formula & symmetry & method & remark & result \\
\hline
Al4C2MnV3Y2 & Fmmm & r²SCAN & not the ground state & density of electronic states g(E) within roughly 0.4 eV on either side of the Fermi level 0.440 states/eV per atom; spin polarisation of the electronic states near the Fermi level -4.69 %; largest on-site spin moment 2.695 Bohr magnetons \\
rock-salt hafnium nitride & Fm-3m & TM & - & density of electronic states g(E) within roughly 0.4 eV on either side of the Fermi level 0.298 states/eV per atom \\